Simulation summary

1. adsorbate-free Ru (0001) facet, surface Ru atom (bonded to H and 9 Ru, and to S of the adsorbate; 0.1 Å above the adsorbate-free surface's top heavy atom) beside reacted PhSH (split into C6H5S (on Ru) and H (on Ru)), coverage 0.99 per nm²: PBEsol ΔSCF on r2SCAN+rVV10 geometries (remark: its lab check passed, but had no case like this; other products may be lower) core-level Ru 3d5/2 binding energy (from the Fermi level, calibrated to one measured line) 279.80 eV, core-level Ru 3d5/2 binding-energy shift (relative to the substrate's own line) -0.20 eV